First-principles data

Compound; Space group; System; Functional; Result
CoPt₅Cu₄; P4/mmm; -; hybrid DFT (HSE06); computed electronic band gap 0.00 eV
A15 Nb3Ge; Pm-3n; V substituting for Ge, 1 in 8; SevenNet-l3i5 (machine-learned potential); energy of substitution 1.01 eV